Ti₂AlC(0001) on top of AlF₃(0001) / r²SCAN+rVV10 with HSE06 band edges (remark: this method failed a lab check: a barrier's change between two metals on one substrate) / n-type barrier height: 2.08 eV / p-type barrier height: 8.67 eV
Al₂Zn₃ (R3̄m) / r2SCAN / bulk modulus: 87 GPa
HfC(100) with an Ag(100) overlayer, lattice match 2 / r²SCAN+rVV10 / work of interfacial separation: 1.60 J/m² / shortest distance across the interface: 2.35 Å / contact potential difference: 0.0228 eV
BeTe(110) with a Mo₃Ge(110) overlayer / r²SCAN+rVV10 / shortest distance across the interface: 2.36 Å / interface dipole Δ: -0.0756 eV
GeI₂/MoS₂ vdW heterojunction / r²SCAN+rVV10 with HSE06 band edges / conduction-band edge of GeI₂ above that of MoS₂: 0.559 eV
InSbS₃(001) with a HfRu(111) overlayer / r²SCAN+rVV10 (remark: this method failed a lab check: work of separation) / work of interfacial separation: 2.81 J/m²
corundum-type In₂O₃(0001)–Cu(111) interface / r²SCAN+rVV10 with HSE06 band edges / n-type barrier height: -0.296 eV
LaOCl(001) with a BaS₃(100) overlayer / r²SCAN+rVV10 / work of interfacial separation: 0.455 J/m² / shortest distance across the interface: 2.95 Å / interface dipole Δ: -0.199 eV
InBr(010) with an InP(110) overlayer / r²SCAN+rVV10 / work of interfacial separation: 0.457 J/m² / shortest distance across the interface: 2.61 Å / interface dipole Δ: 0.724 eV
P63/mmc Mg(10-10) on Cmce FeSi2(110) / r²SCAN+rVV10 / shortest distance across the interface: 2.55 Å / interface dipole Δ: -1.17 eV
CsGeI₃(112̄0) with a LiPd(101̄0) overlayer / r²SCAN+rVV10 (remark: this method failed a lab check: work of separation) / work of interfacial separation: 1.27 J/m²
RhTe(101̄0) on top of ZnGa₂O₄(110) / r²SCAN+rVV10 with HSE06 band edges (remark: this method failed a lab check: a barrier's change between two metals on one substrate) / n-type barrier height: 1.49 eV / p-type barrier height: 2.93 eV